Sodium at an interstitial site (Na_{i}) in diamond (C) (charge -1, no free-carrier scattering, 1e20 defects/cm³) was studied in r²SCAN + T-matrix and Boltzmann transport (remark: this method missed its lab check on dopants that give free carriers), where its average phonon-defect relaxation rate 1/τ at 4 THz, force-constant change only equals 1.6 ns⁻¹, its average phonon-defect relaxation rate 1/τ at 6 THz, force-constant change only equals 11 ns⁻¹, its average phonon-defect relaxation rate 1/τ at 8 THz, force-constant change only equals 48 ns⁻¹, its average phonon-defect relaxation rate 1/τ at 12 THz, force-constant change only equals 240 ns⁻¹, its average phonon-defect relaxation rate 1/τ at 16 THz, force-constant change only equals 250 ns⁻¹ and its average phonon-defect relaxation rate 1/τ at 24 THz, force-constant change only equals 220 ns⁻¹. Within r²SCAN + T-matrix and Boltzmann transport, ruthenium at an interstitial site (Ru_{i}) in AlN (charge +2, no free-carrier scattering, 1e20 defects/cm³, averaged over directions) (remark: this method missed its lab check on dopants that give free carriers; the defect's scattering is probably a little low) is found to have a lattice contribution to thermal conductivity at room temperature including boundary scattering with Lb = 20 nm of 24.6 W/(m K), a lattice contribution to thermal conductivity at room temperature including boundary scattering with Lb = 100 nm of 45.6 W/(m K) and a lattice contribution to thermal conductivity at room temperature including boundary scattering with Lb = 1000 nm of 71.7 W/(m K). the gas-phase reaction W(OH)2Cl4 + H2O → W(OH)3Cl3 + HCl was studied in PBE0-D3(BJ)//ωB97X-D3(BJ) (remark: the same calculation in ωB97M-V missed its lab check on transition metals' reaction enthalpies), where its enthalpy change of the reaction at 298 K equals -3.8 kJ/mol. interstitial O near the interface of SiO2 on the polar faces of GaN (0.8 Å into the amorphous SiO2 from interface 1, the Ga face, (0001), of GaN against SiO2, bonded to 2 Ga + 1 Si at charge +1, bonded to 1 Ga + 1 Si at charge -2, Fermi level at the VBM of GaN, against O2 molecules) was studied in HSE06 (remark: one site in one model; the defect moves or rebonds away from this site; not checked against measurements), where its ΔHf (q = +1) equals -0.38 eV, its ΔHf (q = 0) equals 0.06 eV, its ΔHf (q = -1) equals 2.25 eV and its ΔHf (q = -2) equals 4.17 eV. Within rev-vdW-DF2, an adatom of Cl on the S face on free-standing monolayer MoSSe (Janus 2H) (remark: not checked against measurements) is found to have an uncharged-defect formation energy (μ from Cl2 gas) of 0.39 eV. Within r²SCAN + harmonic transition-state theory, P migration by the interstitial mechanism in Ru2Al3 in I4/mmm (in the fastest direction, within the (001) plane, under 1 bar each of PH3 and H2, as if the solution stayed dilute and no compound formed) (remark: not checked against measurements) is found to have a log₁₀[Φ/(atoms m⁻¹ s⁻¹)] at 100 °C of -28.8, a log₁₀[Φ/(atoms m⁻¹ s⁻¹)] at 400 °C of -5.9 and a log₁₀[Φ/(atoms m⁻¹ s⁻¹)] at 800 °C of 4.8. The removal of one surface atom as CH4(g) on H/4H-SiC(11-20) at 11.2 H per nm², starting from the bare surface (1.07 nm² cell) was studied in r²SCAN+rVV10 (remark: not checked against measurements; an upper bound), where its energy cost of removal at the easiest site found, with any ligands abstracted from the surface equals 4.76 eV. Within HSE06 ΔSCF on r²SCAN+rVV10 geometries, a surface O atom (bonded to Si, and to Ta of the adsorbate; accepting an H bond from O; 0.2 Å below the adsorbate-free surface's top heavy atom; one of 2 alike) beside the adsorbed product of the step O-H* + O-Ta(NMe2)4* → (O)2Ta(NMe2)3* + HNMe2 (earlier: Ta(NMe2)5 binds at O-H and loses NMe2 as HNMe2) on amorphous SiO2 with 4.1 OH per nm² (coverage 0.69 per nm²) (remark: its lab check passed, but had no case like this; one small patch, and a learned potential made the glass; the surface is metastable, as it has a lower form; the product may have lower forms) is found to have an O 1s BE (vs. E_vac of the adsorbate-free surface, one-point calibration to experiment) of 536.40 eV and an O 1s CLS relative to the substrate component of -1.77 eV. Within G0W0@ωB97X-D3(BJ)//ωB97X-D3(BJ), gaseous ZnEt2(AsH3) (name: (arsine)diethylzinc) (remark: not checked against measurements) is found to have a binding energy of occupied level 14, counted from the highest, with levels of like energy grouped of 19.6 eV, a binding energy of occupied level 15, counted from the highest, with levels of like energy grouped of 21.0 eV and a binding energy of occupied level 16, counted from the highest, with levels of like energy grouped of 23.4 eV. A tungsten-for-tantalum substitution (WTa) in hexagonal TaB2 in P6/mmm, no. 191 was studied in PBEsol on r²SCAN geometries (remark: not checked against measurements), where its W impurity formation energy, referenced to bulk W and bulk Ta equals 1.85 eV. Within binary-encounter-Bethe (BEB) theory on G0W0 levels//ωB97X-D3(BJ), gaseous LuH3 (name: lutetium trihydride) (remark: not checked against measurements) is found to have a total electron impact ionisation cross-section at 70 eV of 6.48 Å², a total electron impact ionisation cross-section at 100 eV of 6.25 Å², a total electron impact ionisation cross-section at 200 eV of 5.14 Å², a total electron impact ionisation cross-section at 500 eV of 3.43 Å² and a total electron impact ionisation cross-section at 1000 eV of 2.34 Å². Within r²SCAN, antipolar orthorhombic (Pbca) ZrO2 doped with 6.25 cat.% Mg, charge-compensated by oxygen vacancies on 3.12% of the O sites (clamped to the polar phase's (001) plane at 0% biaxial strain, in its own lowest orientation, one quasi-random Zr30Mg2O62 cell) (remark: not checked against measurements; the polar phase is strongly distorted) is found to have a relative energy with respect to the ferroelectric Pca2_1 film of -3.9 meV per formula unit. A surface O atom (bonded to 3 Y, and to Mo of the adsorbate; 0.1 Å above the adsorbate-free surface's top heavy atom) beside intact adsorbed MoO2Cl2 on (111)-oriented bixbyite Y2O3 with a bare surface (coverage 0.52 per nm²) was studied in PBEsol ΔSCF on r²SCAN+rVV10 geometries (remark: its lab check passed, but had no case like this; partly dissociated, with a bond stretched by over 18%; at best metastable, as a reacted form is lower), where its O 1s BE (vs. E_vac of the adsorbate-free surface, one-point calibration to experiment) equals 535.94 eV and its O 1s CLS relative to the substrate component equals 1.90 eV. SiH-CH2 at a corner of Si4(CH2)6 (other corners bearing H, cluster model of SiC) + OH⁻ in water, Si-C bond cleavage (3 further explicit waters, etchant at 1 mol/L, direct path with no adduct) was studied in ωB97M-V/SMD//B3LYP-D4 (remark: this method missed its lab check), where its Eel(reactant complex) − Eel(separated reactants) equals -23.8 kJ/mol, its first transition-state electronic energy relative to the reactant asymptote (Si–O formation, Si–C scission) equals 79.3 kJ/mol, its ΔE_elec(separated reactants → IM, bond cleaved, new group on the centre) equals 61.1 kJ/mol, its electronic energy of TS2 (H transfer) relative to the separated reactants equals 65.3 kJ/mol and its electronic energy change from the isolated reactants to the product complex equals -119.3 kJ/mol. The reaction N-H* + B(NMe2)3 → N-B(NMe2)2* + HNMe2 (first ligand exchange) on β-Si3N4(0001) surface with 6.0 NH2/nm² and 6.0 NH/nm² (1.50 nm² cell) was studied in r²SCAN+rVV10, where its zero-point vibrational energy (ZPVE) correction to the barrier from the adsorbed state equals -0.10 eV, its ZPE correction to the TS energy (relative to separated reactants) equals -0.09 eV, its zero-point vibrational energy (ZPVE) correction to the adsorption energy prior to reaction equals 0.01 eV and its zero-point vibrational energy (ZPVE) correction to the energy of reaction, from separated reactants to separated products equals -0.02 eV. A Zn atom (with a share of the trapped electrons; neighbours O at 1.96, 2.00 and 2.17 Å; nearest metal Ga at 2.47 Å; 1.97 Å from the defect) at an O vacancy (charge 0; the missing O was bonded to 1 Ga and 3 Zn; nearest metals Ga at 1.4 Å, Zn at 2.0 Å, Zn at 2.4 Å, Zn at 2.5 Å and Ga at 3.4 Å) in amorphous Ga-Zn-O with Ga:Zn = 1:2 was studied in HSE06 on r²SCAN geometries (remark: such values missed their lab check; a learned potential made the glass; includes a lasting rearrangement of the glass), where its zinc-67 quadrupolar coupling C_Q equals 21.9 MHz and its asymmetry parameter of the nuclear quadrupole interaction equals 0.58. cubic Nb in Im-3m, no. 229 (in tension along [111], other stresses relaxed) was studied in r²SCAN (remark: past the first instability in r2SCAN), where its lowest phonon frequency at 30% tensile strain (small-supercell wavevectors, translational modes excluded, negative if imaginary) equals 1.19 THz and its lowest phonon frequency at 32.5% tensile strain (small-supercell wavevectors, translational modes excluded, negative if imaginary) equals -0.66 THz. the reaction SiH3N(CH3)2* → SiH2N(CH3)2* + H* on Si-terminated tetragonal MoSi2(112) precovered with 3.6 (Cp) per nm² (1.65 nm² cell) was studied in RPBE//rev-vdW-DF2 (remark: the layer rearranges into a higher form than its reference, and a lower one may exist; the search may have missed a lower arrangement of the layer; it binds differently on the clean surface; the clean surface's cell may differ in width), where its ΔΔE_TS (covered − clean, each vs. gas phase) equals 2.11 eV. CO on the fully Ge–Cl terminated Ge(111) surface (coverage 0.80 per nm², intact) was studied in rev-vdW-DF2//r²SCAN+rVV10 (remark: not checked against measurements), where its E_slab+ads − E_slab − E_ads,free equals -0.08 eV. Within r²SCAN, an interstitial Au atom in organosilicate glass (SiCOH) with 25% CH2 bridges (mean over cells' lowest sites) (remark: not checked against measurements; the glass is a bond-switching model) is found to have a (+/0) level relative to the valence band maximum of 2.29 eV and a (0/-) level relative to the valence band maximum of 2.32 eV. The etch reaction SnF4(s) + CH3CN(g) → SnF4(CH3CN)(g) of bulk solid SnF4 in I4/mmm was studied in r²SCAN+rVV10, where its overall energy of reaction per atom etched equals 1.26 eV. Within RPBE on rescaled rev-vdW-DF2 geometries, subsurface hydrogen occupying an interstitial position in Mo(100) (the most weakly bound atom of an adsorbed layer of 15.1 H atoms/nm² (12 per cell), with the others left on the surface, most stable site 2.15 to 4.3 Å deep) (remark: the same calculation in rev-vdW-DF2 missed its lab check on pure metals) is found to have a ΔE relative to on-surface H of 1.06 eV. [WO(C3H2O4)(OH)(H2O)2] in aqueous solution (distorted octahedral, doublet, ligand bound by 2 carboxyl O; ligand, in any protonation state: malonate) was studied in ωB97M-V/SMD//B3LYP-D4 with no outer waters, where its IAO partial charge of W equals 1.92 e, its IAO partial charge summed over the malonate ligand equals -1.21 e, its net charge of the coordinated OH group in the intrinsic atomic orbital basis equals -0.45 e, its partial charge of the oxo oxygen in the intrinsic atomic orbital basis equals -0.63 e, its IAO charge per coordinated H2O (avg.) equals 0.19 e and its IAO charge on the most positive H equals 0.456 e. Within G0W0@ωB97X-D3(BJ)//ωB97X-D3(BJ), gaseous PH2(NEtMe) (name: (ethylmethylamino)phosphine) (remark: not checked against measurements) is found to have a binding energy of occupied level 12, counted from the highest, with levels of like energy grouped of 20.9 eV, a binding energy of occupied level 13, counted from the highest, with levels of like energy grouped of 22.3 eV, a binding energy of occupied level 14, counted from the highest, with levels of like energy grouped of 24.2 eV and a binding energy of occupied level 15, counted from the highest, with levels of like energy grouped of 28.2 eV.